compound & symmetry & system & functional & result \\
\hline
intermetallic GdNi₃ & P3m1 & neutral point defect V_Gd & DFT-r2SCAN & change of the net moment by a vacancy -9.22 μB \\
β-SO₃(102̄) & - & - & DFT-r2SCAN & ionization energy 9.9 eV \\
RbWO₃ (rubidium tungsten oxide) & Pm3̄m & (210) slab & DFT-r2SCAN & work function 2.4 eV \\
Ca₅Cd₃O₈ (calcium cadmium oxide) & R3̄m & - & r²SCAN+rVV10 & energy of formation -2.6 eV/atom \\